r²SCAN run on K2MgGeSe4(100) slab [I-42m], d_slab = 11.9 Å finished: electron affinity = 3.55 eV
HSE12s+SOC run on Al6N4PSb [Cm], neutral Al monovacancy (V_{Al}) (site 1 of 6), 24 atoms per supercell finished: electronic DOS in a window of about ±0.4 eV centered on the Fermi energy = 0.042 states/eV per atom
SevenNet-0 (machine-learned potential) run on SrNa2SeS [C2/m] finished: mean atomic volume = 26.7 Å³ per atom
LDA run on Y5Ru4Ga intermetallic [P4/mmm], (101)-oriented surface, d_slab = 13.3 Å (remark: doubtful) finished: electronic DOS in a window of about ±0.2 eV centered on the Fermi energy = 0.707 states/eV per atom
MACE-MPA-0 (machine-learned potential) run on Pd2Ni3 intermetallic [R-3m], (10-11)-oriented surface, d_slab = 9.0 Å finished: E_surf = 1.88 J/m²
r²SCAN+D3(BJ)-ATM run on AlPSiS [P3m1], atomically thin sheet, 3-layer-thick film (remark: doubtful) finished: electron affinity = 6.14 eV
HSE run on ZnAlNO [Pca21], As-on-N substitution (As_{N}), 1 out of 8 finished: unit-cell edge length a = 5.583 Å, b-axis length = 6.384 Å, length of lattice vector c = 5.218 Å, average distance from the dopant site to its 4 nearest neighbors = 2.294 Å, relative variation of the volume per atom = 5.211 %
r²SCAN run on AgAl3As2Te2 [P-4m2], S substituting for Te, 1 in 8 finished: substitutional energy = -0.93 eV